Calculated properties

ordered AlAs₀.₂₅P₀.₇₅ in P-43m; GGA-PBEsol; hole effective mass mh* harmonically averaged over directions: 0.304 m0
rock-salt rubidium bromide, (001) face, 13.6-Å-thick slab; SCAN (remark: doubtful: it includes the strain energy of another functional's geometry); γ_surf: 0.1 J m⁻²